Calculated properties

Formula, Space group, System, Method, Computed band gap [eV]
CuAlOTe, P4/nmm, -, DFT-HSE06, 0.0
W4Cr9, R-3m, "ε_biax = -2.4% in the (0001) plane, all other strains zero", DFT-HSE06, 0.0
Al2SnGeO7, Cm, -, DFT-HSE06, 4.6
BaZnGa2Al, I-4m2, -, DFT-HSE06, 0.0
Ge3AsO4F3, P1, -, evGW@r2SCAN, 7.1
C10H10Cl4N2Pt, C2/m, -, HISS, 2.5
rocksalt TiC, -, +0.5% strain applied along the [110] axis, DFT (LDA), 0.0
W5Se2, I4/mmm, -, optB88-vdW, 0.0
CuSnO2, C2/m, -, rVV10, 0.2
Y3Ni4Zn2, C2/m, -, vdW-DF2, 0.0
ordered Mo0.75W0.25O3, Cm, +2% (001) biaxial strain, evGW@r2SCAN, 4.1
Mo4SnSTe9, Cm, -, HISS, 0.0